Computed values

Ge(100)-(2×1), with one H on each dimer atom, surface Ge atom (bonded to 3 Ge, and to Zn of the adsorbate; 0.1 Å above the adsorbate-free surface's top heavy atom) beside the adsorbed product of the step Ge-H* + ZnEt2 → Ge-ZnEt* + C2H6, coverage 0.78 per nm²
functional: PBEsol ΔSCF on r2SCAN+rVV10 geometries
remark: its lab check passed, but had no case like this; a 3p hole stands in for the 3d one; the product may have lower forms
core-level Ge 3d5/2 binding energy (from the vacuum level of the adsorbate-free surface, calibrated to one measured line): 33.53 eV
core-level Ge 3d5/2 binding-energy shift (relative to the substrate's own line): -0.17 eV